Calculated properties

Formula	System	Functional	Remark	Result
clean Si(111)-2×2 with adatoms	band of the wag of SiH2 bonded to C and Si (mixed with the rock of CH3 bonded to Si; Si-C stretch of CH3 bonded to Si; one mode per cell) at the reacting site after the step SiH3CH3(g) → SiH2CH3* + H* (at an adatom and the nearest rest atom (bare Si and bare Si)), 1.5 nm² per periodic cell	r²SCAN+rVV10	the product may have lower forms	harmonic vibrational wavenumber ν̃ 676 cm⁻¹; ω_harm (D in place of H) 502 cm⁻¹
α-cristobalite SiO2(101) with 4.9 single silanols per nm²	band of the O-H stretch of OH bonded to Si (one mode per cell) at the reacting site after the step Mo(CO)6 → Mo(CO)5* + CO, 1.6 nm² cell	r²SCAN+rVV10	such values missed their lab check in r2SCAN+rVV10; the product may have lower forms	harmonic vibrational wavenumber ν̃ 3847 cm⁻¹; ν_anh (Morse estimate) 3661 cm⁻¹; ω_harm (D in place of H) 2802 cm⁻¹
hydroxylated monoclinic HfO2(-111), with 2.3 terminal OH and 2.3 bridging OH per nm²	gain peak (mostly the O-H stretch of hydrogen-bonded OH bonded to two Hf) in the infrared difference spectrum (after less before, reacting groups only, field normal to the surface, 20 cm-1 line width) of the step O-H* + SiMe3Cl → O-SiMe3* + HCl, 1.3 nm² cell	r²SCAN+rVV10	such values missed their lab check in r2SCAN+rVV10; the product may have lower forms	harmonic vibrational wavenumber ν̃ 3456 cm⁻¹
(0001)-oriented β-Si3N4 with 6.0 NH2 and 6.0 NH surface species per nm²	band of the wag of NH2 bonded to Mo and Si (mixed with the twist of NH2 bonded to Mo and Si; one mode per cell) at the reacting site after the step Mo(CO)6 → Mo(CO)5* + CO, 1.5 nm² per periodic cell	PBEsol	such values missed their lab check in r2SCAN+rVV10; the product may have lower forms	harmonic vibrational wavenumber ν̃ 985 cm⁻¹